SiH2(NHtBu)2 adsorbed on hydroxylated α-Al2O3(0001), with 15.3 bridging OH per nm², coverage 0.73 per nm², intact | r2SCAN+rVV10 | E_def(surface): 0.06 eV | E_def(adsorbate): 0.17 eV | ΔE_int of the deformed adsorbate and slab: -1.21 eV | nonlocal correlation contribution to the adsorption energy (dispersion): -0.61 eV
gaseous WCl3Br⁺, cation of: bromotrichlorotungsten | ωB97M-V//ωB97X-D3(BJ) | spin multiplicity of the ground state: 2
reaction [TaO(OH)3(H2O)2] + C2H4O3 ⇌ [Ta(C2H2O3)(OH)3(H2O)] + 2 H2O in aqueous solution, ligand, in any protonation state: glycolate | r2SCAN-D4/SMD//B3LYP-D4 with 12 explicit outer waters (remark: not checked against measurements, and ωB97M-V/SMD's mean absolute error on binding constants is 1.8 log units) | log_10 K (25 °C): 6.7
a-In–Ga–Zn–O with cation ratio In:Ga:Zn = 1:2:1, O atom (bonded to 3 Ga; to 1 In and 2 Ga without the defect; 2.85 Å from the defect) at interstitial H (charge -1; as a hydroxyl; nearest metals Zn at 2.3 Å, Ga at 2.4 Å, Zn at 2.9 Å, In at 2.9 Å and Ga at 3.0 Å) | HSE06 on r2SCAN geometries (remark: such values missed their lab check; a learned potential made the glass; metals trap two of the electrons, and in HSE06 such forms are almost never as stable as charge +1; includes a lasting rearrangement of the glass) | ¹⁷O C_Q: 5.68 MHz
F⁻-induced Si–O bond scission in Si(CH3)3–OSiH3 (low-k SiCOH cluster model) in aqueous solution, 3 further explicit waters, etchant at 1 mol/L, associative path | LC-ωPBE-D3(BJ)/SMD//B3LYP-D4 (remark: this method missed its lab check) | Gibbs energy change ΔG for forming the prereaction complex from the separated reactants at 25 °C: 38.0 kJ mol⁻¹ | ΔG‡(TS1) vs. separated reactants (Si–F formation, 25 °C): 97.0 kJ mol⁻¹ | G_rel of the intermediate (adduct, 25 °C, separated reactants as reference): 87.5 kJ mol⁻¹ | ΔG(isolated reactants → transition state 2) for cleavage of the Si–O bond at 25 °C: 94.8 kJ mol⁻¹ | ΔG(separated reactants → product complex) at 25 °C: 62.8 kJ mol⁻¹
gaseous PO2H, name: hydridodioxophosphorus | ωB97M-V without VV10//ωB97X-D3(BJ) (remark: not checked against measurements) | mean static electronic polarizability ⟨α⟩: 4.17 Å3
gaseous RuCp(SiH3)(CO), name: carbonyl(cyclopentadienyl)(silyl)ruthenium | binary-encounter-Bethe (BEB) theory on Hartree-Fock orbitals with an ωB97M-V threshold (remark: not checked against measurements; Hartree-Fock's electronic state may differ from DFT's) | total electron-impact ionization cross section Q_ion(50 eV): 21.2 Å² | total electron-impact ionization cross section Q_ion(70 eV): 22.5 Å² | total electron-impact ionization cross section Q_ion(100 eV): 22.0 Å² | total electron-impact ionization cross section Q_ion(200 eV): 17.6 Å² | total electron-impact ionization cross section Q_ion(500 eV): 10.4 Å² | total electron-impact ionization cross section Q_ion(1000 eV): 6.33 Å²
short-circuited metal-ferroelectric-metal capacitor of P4mm BaTiO3(001) with RuO2-terminated SrRuO3(001) as the metal, 13 cation planes thick, ending in BaO, cubic perovskite SrRuO3 strained to fit the film, abrupt single-domain model, planes counted from the interface that the polarization points away from | r2SCAN+rVV10 (remark: not checked against measurements) | out-of-plane polar offset Δz(cation–anion) at cation plane 7: 0.04 angstrom | out-of-plane polar offset Δz(cation–anion) at cation plane 8: 0.06 angstrom | out-of-plane polar offset Δz(cation–anion) at cation plane 9: 0.04 angstrom | out-of-plane polar offset Δz(cation–anion) at cation plane 10: 0.06 angstrom | out-of-plane polar offset Δz(cation–anion) at cation plane 11: 0.04 angstrom | out-of-plane polar offset Δz(cation–anion) at cation plane 12: 0.05 angstrom
unsupported 6-cation-layer ZrO2 (100) slab cleaved from the antipolar Pbca phase, indexed on a 10.1 × 5.3 × 5.1 Å cell, with 1 × (O replaced by 2 F) on each face per 27 Å² cell | r2SCAN+rVV10 (remark: not checked against measurements) | surface stress component parallel to the 5.08 Å lattice vector (positive = tensile): -1.35 N/m | in-plane surface stress normal to the 5.08 Å lattice vector (positive = tensile): 0.56 N/m | magnitude of the surface stress fxy (x along the 5.08 Å cell edge): 0.01 N/m
NH2/H-terminated Si(100)-(2×1) (one of each per dimer, all NH2 on the same side of the dimer row), band of the N-H stretch of NH bonded to Hf and Si (one mode per cell) at the reacting site after the step N-H* + HfCl4 → N-HfCl3* + HCl, 1.2 nm² cell | rev-vdW-DF2 (remark: the product may have lower forms) | harmonic frequency: 3314 cm^-1
Si2H6 adsorbed on a free monolayer of MoS2, coverage 0.72 per nm², intact | r2SCAN+rVV10 (remark: not checked against measurements) | adsorption energy (negative if bound): -0.27 eV
gas-phase ion-pair formation e⁻ + TiCl3(OiPr) → TiCl3⁻ + OiPr⁺ (rearranged) + e⁻ | r2SCAN-D4//ωB97X-D3(BJ) (remark: not checked against measurements) | Eth (thermochemical, 0 K): 8.14 eV
amorphous InGaZnO4 with a low mass density of 4.75 g cm⁻³, O atom (bonded to 4 In; 3.76 Å from the defect) at an O vacancy (charge +2; the missing O was bonded to 1 In, 1 Ga and 1 Zn; nearest metals In at 2.3 Å, Zn at 2.4 Å, Ga at 2.7 Å, Zn at 2.9 Å and Zn at 3.5 Å) | r²SCAN (remark: not checked against measurements; a learned potential made the glass; includes a lasting rearrangement of the glass; without the cell's charged background, about 0.2 eV higher per unit of positive charge; with the core hole its sign may differ) | initial-state oxygen 1s core-electron binding energy minus its mean value in the film without defects: 0.34 eV | initial-state chemical shift of the O 1s XPS binding energy from the same atom's defect-free value: 0.15 eV
*SiH(CH3)3 → *Si(CH3)3 + *H over Mo(110) | optB88-vdW//rev-vdW-DF2 (remark: the same calculation in rev-vdW-DF2 missed its lab check; the path may rise further; it probably has a faster way to split; only an estimate, as no saddle converged) | forward activation barrier from the adsorbed reactant: 0.22 eV | transition-state energy relative to the gas-phase reactant: -0.26 eV
one Sr atom on free-standing monolayer 1H-MoS2 with one Mo vacancy, at the transition state for passing through | r2SCAN+rVV10 | absolute out-of-plane displacement from the sheet mid-plane: 1.92 angstrom | net atomic charge of Sr from Bader analysis: 1.50 e | Hirshfeld magnetic moment of Sr: 0.00 μB | total spin moment M_tot: 0 μB | nearest-neighbor Sr–S distance: 2.61 angstrom | structural deformation energy of the sheet: 2.38 eV
a-In–Ga–Zn–O with cation ratio In:Ga:Zn = 4:1:1, O atom (bonded to 2 In and 1 Ga at 1.88 to 2.15 Å), defect-free, quenched sample 2 | HSE06 on r2SCAN geometries (remark: such values missed their lab check; a learned potential made the glass) | ¹⁷O C_Q: 5.13 MHz
amorphous In-Ga-Zn oxide (In:Ga:Zn = 1:1:2), Zn atom (neighbours O at 1.95, 1.99, 2.06 and 2.12 Å; nearest metal Zn at 2.86 Å; 2.29 Å from the defect) at interstitial H (charge 0; as H on metal; nearest metals Zn at 1.7 Å, Zn at 2.3 Å, In at 2.7 Å, Ga at 2.7 Å and Zn at 3.0 Å) | LAK on r2SCAN geometries (remark: a learned potential made the glass; the isotropic part lacks core polarization; this form is never the stable one in HSE06) | ⁶⁷Zn Fermi contact coupling constant: -17.9 MHz | ⁶⁷Zn hyperfine principal value (smallest in magnitude): -16.6 MHz | ⁶⁷Zn HFC tensor principal value of intermediate magnitude: -18.3 MHz | principal ⁶⁷Zn HFCC (largest in magnitude): -18.8 MHz
tetragonal ScNiC2 (P4/nmm), r2SCAN structure | r²SCAN | G/A (ballistic) across (001): 0.564 ×10¹⁵ S/m² | G/A (ballistic) across (100): 0.536 ×10¹⁵ S/m² | G/A (ballistic) across (110): 0.567 ×10¹⁵ S/m² | G/A (ballistic) across (101): 0.555 ×10¹⁵ S/m² | G/A (ballistic) across (111): 0.569 ×10¹⁵ S/m²
Au_5/GaN(10-10) (clean surface), lowest form found, unreacted with the surface | r2SCAN+rVV10 (remark: this method missed its lab check; a larger cell may hold a lower, longer shape) | energy released per atom when isolated adatoms aggregate into the cluster (positive if exothermic): 0.78 eV | detachment energy of one atom to an isolated adatom: 0.96 eV | E/atom above the bulk metal: 0.74 eV | mean adsorption energy per atom relative to free atoms (positive = exothermic): 3.08 eV | energy to split into supported clusters of 3 and 2 atoms: 0.81 eV
sublimation Al2(C8H15N2)2(Et)4(s) → Al2(C8H15N2)2(Et)4(g) (C8H15N2 has SMILES CCC(C)N=C1CCC[N-]1), molecular crystal, space group P21/c, 2 formula units per primitive cell | r2SCAN-D4//rev-vdW-DF2 (remark: the same calculation in rev-vdW-DF2 missed its lab check on differences between like compounds) | electronic sublimation energy (no vibrational corrections): 142.9 kJ mol⁻¹ | molar enthalpy of sublimation at T = 298 K, taken as the electronic sublimation energy minus 2RT: 138.0 kJ mol⁻¹ | D4 term of the sublimation energy excluding zero-point and thermal effects: 100.6 kJ mol⁻¹
LiH(g) + e⁻ → Li(g) + H⁻(g) | ωB97M-V//ωB97X-D3(BJ) (remark: not checked against measurements) | Eth (thermochemical, 0 K): 1.74 eV
MoP (P-6m2), free-standing 0.92 nm diameter [10-10] nanowire, 26 atoms per repeat, as Mo13P13 | r²SCAN (remark: not checked against measurements; magnetic here, unlike the bulk, perhaps spuriously) | excess energy with respect to bulk at 0 K: 1.025 eV per atom | excess energy per unit nominal surface area at 0 K: 2.63 J/m^2
the first transition state in the aqueous cleavage of the Si-O bond of Si(OH)2-O in the ring Si(OH)2O(Si(OH)2O)3 (a cluster model of SiO2) by acid hydrolysis with H3O⁺, 3 further explicit waters, etchant at 1 mol/L, associative path; at this point: Si-O forms | B3LYP-D4/C-PCM | length of the Si–O bond to the leaving group: 1.673 angstrom | modulus of the imaginary frequency ωi: 125 cm^-1 | internuclear distance of the nascent Si–O bond: 2.276 angstrom | entering group–reaction centre–leaving group angle: 178 degrees
cubic W (Im-3m), isolated 1.19 nm thick (111) slab, 13 atomic layers, 300 K, current along [10-1] | PBEsol on rescaled r2SCAN geometries (remark: not checked against measurements) | ballistic conductance per unit width: 7.18 G₀/nm | ballistic conductance normalised to cross-sectional area: 0.470 ×10¹⁵ S/m² | ballistic conductance per area normalized to the bulk value: 0.518 | electrical conductivity normalized to the bulk value for the same constant relaxation time: 0.230